DFT results

Within SCAN+rVV10, SrBi<sub>2</sub>ZrO<sub>6</sub> (#148) is found to have a CBM effective mass of 0.68 m₀.